First-principles data

Compound	Space group	Case	Theory	Result
monoclinic InAl2N3	Cm	-	DFT-PBEsol	lattice parameter a 16.93 Å; b 3.233 Å; c-axis lattice parameter 5.278 Å; ρ 4.847 g/cc; nearest-neighbor distance averaged over all atoms 1.927 Å; angle β between the conventional lattice vectors a and c 90.26 degrees
GaAlAsSb	P3m1	+2% biaxial strain in the (0001) plane	DFT (LDA)	lattice parameter a 4.198 Å; c-axis lattice parameter 6.732 Å; ρ 4.741 g/cc; nearest-neighbor distance averaged over all atoms 2.504 Å; minimum first-shell coordination distance d_min of Ga 2.449 Å; distance from gallium to the furthest atom in its first coordination sphere 2.596 Å
Cs2Sb2Fe2O7	P-3m1	-	PBE+U	lattice parameter a 6.012 Å; c-axis lattice parameter 9.174 Å
Lu3NiGa10	Cm	-	DFT-PBE	lattice parameter a 15.55 Å; b 4.169 Å; c-axis lattice parameter 9.871 Å; angle β between the conventional lattice vectors a and c 127.0 degrees